hexagonal Ta6CN5 in P-6m2 by DFT (PBEsol) => formation energy -1.17 eV atom⁻¹
monoclinic TaVGe2Si2 in C2/m by MACE-MPA-0 (machine-learned potential) => lowest Γ-point phonon frequency excluding acoustic modes (imaginary reported as negative) 118.9 cm-1
rhombohedral ZnZrF6 in R-3 by r²SCAN+D3(BJ) => lowest Γ-point phonon frequency excluding acoustic modes (imaginary reported as negative) 111.1 cm-1, average electronic part of the relative permittivity 2.303, isotropically averaged refractive index n(λ → ∞) 1.518, optical birefringence (extraordinary minus ordinary) 0.015
tetragonal Nb2Ru3In in P4/mmm by HISS+SOC => average DOS within approximately ±0.2 eV of the Fermi level 0.365 states/eV per atom
tetragonal Al2GeTe in I-42d, sheared by +2.25% between the [100] and [001] axes by DFT (PBEsol) => lowest Γ-point phonon frequency excluding acoustic modes (imaginary reported as negative) 65.79 cm-1
Tb2O2S in P-3m1 by DFT (PBEsol) => lowest Γ-point phonon frequency excluding acoustic modes (imaginary reported as negative) 99.28 cm-1
trigonal VWSe3Te in P3m1 by rVV10 => formation energy -0.43 eV atom⁻¹
monoclinic Ag4InGa3Sb4 in Pm by PET-OMat-S (machine-learned potential) => volume per atom 22.6 Å³ per atom
CaZn2GaSi in I-4m2 by DFT (PBEsol) => lowest Γ-point phonon frequency excluding acoustic modes (imaginary reported as negative) 84.81 cm-1, basal-plane resistivity due to electron-phonon scattering at 300 K 10.21 μΩ-cm, phonon-limited electrical resistivity ρc at 300 K 72.20 μΩ-cm, electron-phonon mass enhancement parameter λ 0.375, electronic mean free path at T = 300 K 11.59 nm
tetragonal InBN2 in P-4m2 by EV93 => average electron effective mass 0.17 m0
Cu2SnS3 in Imm2, at 12 GPa by LDA+SOC => computed band gap 0.00 eV
tetragonal CaMg2Ag2 in I4/mmm, biaxially strained by -1% in the (100) plane by PBEsol+D3 => average DOS within approximately ±0.2 eV of the Fermi level 0.493 states/eV per atom
Sr2LuBiO6 in Fm-3m by DFT (PBEsol) (remark: doubtful: the cell is unstable against strain in DFT) => second-order elastic constant C11 278.2 GPa, second-order elastic constant C12 61.49 GPa, second-order elastic constant C44 -34.92 GPa
triclinic InGa3S4Te2 in P1 by PET-OMat-S (machine-learned potential) => VRH shear modulus G 16.28 GPa, Young's modulus (Voigt–Reuss–Hill average) 39.67 GPa, max. Γ phonon freq. (computed cell) 361.2 cm-1, enthalpy of mixing ΔH_mix from the Cc end members Ga2S2Te and In2S2Te -2.067 meV atom⁻¹, Poisson's ratio from the Hill-averaged bulk and shear moduli 0.218, aggregate compressional wave velocity VP 3.294 km s⁻¹
cubic LuNi4Ge in F-43m, lattice parameters set to LuNi4Sn values by r²SCAN+rVV10 => average DOS within approximately ±0.2 eV of the Fermi level 0.832 states/eV per atom
monoclinic KCP in Cc by LAK => computed band gap 2.92 eV